Computed values

Within r²SCAN+rVV10, Al2AuPdTa2 (C2/m, No. 12) is found to have an average volume per atom of 15.7 A^3/atom. Within HISS, SnGe4Si (Imm2, No. 44) (at p = 3 GPa) is found to have an average volume per atom of 22.9 A^3/atom. Within HISS, CuInBi (P63mc) is found to have a lowest zone-center optical phonon frequency (negative if imaginary) of 34.22 1/cm. Within HSE06, Ge3HfO8 (C2/m, No. 12) is found to have a theoretical energy gap of 3.96 eV. Experimentally, unstrained AgInSe2 (chalcopyrite, I-42d) has a band gap of 1.2 eV (298 K). chalcopyrite silver indium diselenide ([110] axis strained by -4.5%, remaining dimensions unchanged) was studied in HSE06, where its theoretical smallest valence-to-conduction band gap at the same k-point equals 1.013 eV, its strain energy equals 13.64 meV atom⁻¹ and its uniaxial stress (tension positive) equals -3.474 GPa. Within HSE12s, PdPtAl2 (P4/mmm, No. 123) is found to have an elastic constant C13 of 169.0 GPa, an elastic constant C33 of 208.1 GPa, an elastic constant C44 of 87.84 GPa and a Poisson's ratio from the Hill-averaged bulk and shear moduli of 0.379. Within LDA, K2MgCl2I2 (I4/mmm) is found to have a harmonic mean of the directional hole effective masses of 1.053 m_e. Within PBEsol, GaScN2 (P2/m, No. 10) (biaxially strained by -2.4% in the (100) plane) is found to have a lowest zone-center optical phonon frequency (negative if imaginary) of 103.2 1/cm. SnGe4Pb (P3m1, No. 156) was studied in PBEsol, where its D(E) averaged from about 0.2 eV below to about 0.2 eV above EF equals 0.132 states/eV per atom, its Voigt–Reuss–Hill shear modulus equals 27.74 GPa, its Hill-averaged Young's modulus equals 70.50 GPa, its elastic constant C11 equals 91.02 GPa, its elastic constant C12 equals 32.35 GPa and its elastic constant C13 equals 29.17 GPa. Within DD-r²SCANH, AgK2SbO4 (I-4, No. 82) is found to have a theoretical energy gap of 3.85 eV. Within MVS, InBiNa2Te4 (P2/m, No. 10) is found to have a theoretical energy gap of 0.78 eV. Ag2PbTiS2Se2 (C2) was studied in r2SCAN, where its harmonic mean of the directional hole effective masses equals 0.399 m_e. CaAuC2 (Amm2) was studied in r2SCAN, where its average volume per atom equals 15.0 A^3/atom. Within PET-OMat-S (machine-learned potential), PtCo3N (Pm-3m, No. 221) is found to have a Voigt–Reuss–Hill shear modulus of 104.0 GPa, a Hill-averaged Young's modulus of 268.6 GPa, an elastic constant C11 of 364.2 GPa, an elastic constant C12 of 140.6 GPa, an elastic constant C44 of 98.99 GPa and a Poisson's ratio from the Hill-averaged bulk and shear moduli of 0.292. VNa3S2Se2 (Cmm2, No. 35) was studied in PBEsol, where its average volume per atom equals 41.1 A^3/atom. CuPt-ordered Ga2PAs was studied in PET-OMAD-S (machine-learned potential), where its bulk modulus B equals 71 GPa.